Within HSE06, monoclinic Co₃AuO₆ (P2/m) is found to have a volume of 12.2 Å³/atom.

Within r2SCAN+rVV10, rhombohedral Fe₂SeS₂ (R3̄m) is found to have a formation energy of -0.39 eV/atom.

orthorhombic Cu₂VO₅ (Pnnm) was studied in HSE06, where its calculated band gap equals 1.96 eV.

monoclinic Ti₂TaC (P2₁/m) was studied in r²SCAN, where its formation energy equals -0.51 eV/atom.

Within r2SCAN+rVV10, BiMnRhSe4 (Pnma) is found to have a density of 7.37 g/cm³, an energy above competing phases of 95 meV/atom and a cohesive energy of 3.75 eV/atom.

monoclinic Sr₂SnC₃ (C2/m) was studied in r2SCAN+rVV10, where its net magnetic moment equals 0.00 μB/atom.

Within r2SCAN+rVV10, orthorhombic Sc(AsF₆)F₂ (Pmn2₁) is found to have a density of 2.95 g/cm³, an energy above competing phases of 6 meV/atom and a cohesive energy of 4.49 eV/atom.

trigonal SiCO₄ (P3̄m1) was studied in r2SCAN+rVV10, where its volume equals 14.7 Å³/atom.

orthorhombic SrMoN₂ (Pna2₁) was studied in HSE06, where its calculated least direct gap equals 0.85 eV.

rhombohedral Ca₃AsP (R3c) was studied in r²SCAN, where its net magnetic moment equals 0.00 μB/atom.

Within r2SCAN+rVV10, triclinic SnNbO₃ (P1̄) is found to have a formation energy of -2.23 eV/atom.

hexagonal CaTi₅Ag (P6/mmm) was studied in r²SCAN, where its volume equals 19.8 Å³/atom.

BaCu2S2 (I4/mmm) was studied in r²SCAN, where its formation energy equals -1.11 eV/atom.

Within r²SCAN, trigonal MnCr₆VTe₁₂ (P312) is found to have a volume of 25.9 Å³/atom.

The (001) surface plane of monoclinic NaBaBO₃ (C2/m) was studied in r²SCAN, where its ionization energy equals 3.55 eV.

monoclinic ordered Ta₀.₅Nb₁.₅VSe₈S (Pm) (double counting: fixed, bands: pbesol, kelvin: 600) was studied in PBEsol+DMFT at 600 K with a fixed double counting, where its magnetic ions' share of the states at the poorer edge of the gap by DMFT, taken as 0 if there is no gap or a wide band sets it equals 0.00 %.

hexagonal FeCo₃Ni₃B₃ (P6₃mc) (double counting: fixed, bands: r2scan, kelvin: 600) was studied in r2SCAN+DMFT at 600 K with a fixed double counting, where its magnetic ions' share of the states at the poorer edge of the gap by DMFT, taken as 0 if there is no gap or a wide band sets it equals 0.00 %.

Within r²SCAN, FeCo2Cu (P4/nmm) is found to have a net magnetic moment of 1.61 μB/atom.

Within r2SCAN+rVV10, tetragonal PAt₃O₄ (P4/nmm) is found to have a density of 5.36 g/cm³ and an energy above competing phases of 0 meV/atom.

monoclinic PrH₃ (C2/m) was studied in PBEsol, where its formation energy equals -0.58 eV/atom.

monoclinic CON₂S₂ (C2/c) was studied in HSE06+D3, where its calculated band gap equals 1.70 eV.

monoclinic Mn₂O(AsO₄) (C2/c) was studied in r2SCAN+U (remark: not an altermagnet, but too close in energy to one to be ranked), where its spin polarisation of a current along its best direction equals 0.00 %, its largest altermagnetic splitting equals 0.00 eV and its mean altermagnetic splitting equals 0.000 eV.

The (100) surface of CrTc2O2F7 (C2/c) was studied in r²SCAN, where its surface energy equals 0.82 J/m2.

Within r²SCAN, trigonal Sr₂MgMn₂P₂O₂ (P3̄m1) is found to have a net magnetic moment of 0.00 μB/atom.

trigonal CoNi₃Ge₂ (P3̄m1) was studied in r²SCAN, where its formation energy equals -0.16 eV/atom.

tetragonal Sr₂YCrO₅ (P4̄2₁m) was studied in r2SCAN+U, where its formation energy equals -3.15 eV/atom.

Within r²SCAN, tetragonal BeGeN₂ (I4̄2d) is found to have a density of 4.95 g/cm³, an energy above competing phases of -158 meV/atom and a cohesive energy of 5.07 eV/atom.

Cu2MoO5 (I41/a) was studied in r2SCAN+U, where its volume equals 11.7 Å³/atom.

Within r2SCAN, harmonic, monoclinic LaAlO₃ (C2/c) is found to have a lowest optical phonon at Γ (negative if imaginary) by r2SCAN of 81 cm⁻¹, a highest phonon at Γ without the LO shift by r2SCAN of 907 cm⁻¹, a lowest phonon among the waves that double the cell (negative if imaginary) by r2SCAN of 59 cm⁻¹, a most imaginary phonon (negative, or 0 if there is none) by r2SCAN of 0 cm⁻¹, a top of the phonon spectrum by r2SCAN of 907 cm⁻¹ and a mean phonon frequency by r2SCAN of 384 cm⁻¹.

orthorhombic MnFeSbO₆ (Pmn2₁) was studied in r2SCAN+U, where its calculated least direct gap equals 1.53 eV.

tetragonal MnRuCu₃As (P4/nmm) was studied in r²SCAN (remark: the magnetic order is undecided), where its net magnetic moment equals 0.00 μB/atom.

The (100) surface plane of orthorhombic La₅RuTl₂ (Pbam) was studied in r²SCAN, where its work function equals 2.57 eV.